AM05 predicts that the (010) surface of orthorhombic barium silver tin selenide BaAg2SnSe4 (I222) (3.7-Å-thick slab) (remark: doubtful: it includes the strain energy of another functional's geometry) has a surface energy of 0.24 J/m².
SevenNet-l3i5 (machine-learned potential) gives the (11-20) surface of rhombohedral ordered Ga0.5Al0.5As (R3m) (6.0-Å-thick slab) a surface energy of 0.64 J/m².
PET-OMAD-S (machine-learned potential) gives the (100) surface of orthorhombic ordered CdS0.4Se0.4Te0.2 (Imm2) (4.3-Å-thick slab) a surface energy of 0.28 J/m².
MACE-MPA-0 (machine-learned potential) gives the (11-20) surface of rhombohedral ordered LiTa0.5Nb0.5O3 (R-3) (10.4-Å-thick slab) (remark: doubtful: the cells may differ in a second way, such as a distortion that only some of them made, so their differences needn't come from the stated change) a surface energy of 0.87 J/m².
PBE gives the (001) surface of tetragonal ordered Sc0.8In0.2N (I4/m) (6.8-Å-thick slab) a surface energy of 1.07 J/m².
LDA predicts that the (11-20) surface of rhombohedral titanium molybdenum carbide TiMoC2 (R-3m) (9.1-Å-thick slab) (remark: doubtful: it includes the strain energy of another functional's geometry) has a surface energy of 3.39 J/m².
MACE-MPA-0 (machine-learned potential) gives the (010) surface of double perovskite MgLa2TiO6 (11.1-Å-thick slab) a surface energy of 1.00 J/m².
r²SCAN predicts that the (001) surface of cubic zirconium dodecaboride (Fm-3m) (11.1-Å-thick slab) (remark: doubtful: it includes the strain energy of another functional's geometry) has a surface energy of 3.98 J/m².